Calculated properties

According to r2SCAN+rVV10, an O atom (in HO4Ru; bonded to H and Ru; accepting an H bond from O) of reacted RuO4 (turned into HO4Ru (with H from the slab, on Ge)) on Ge(100)-(2×1), with one OH and one H on each dimer, and every OH on the same side of the row (coverage 0.78 per nm²) (remark: other products may be lower) has an internuclear distance of the oxygen-hydrogen bond of 0.97 Å, an internuclear distance of the oxygen-ruthenium bond of 1.92 Å, a H···acceptor distance of the hydrogen bond accepted from O of 1.94 Å and a z coordinate relative to the highest non-hydrogen atom of the slab without adsorbate of 0.8 Å.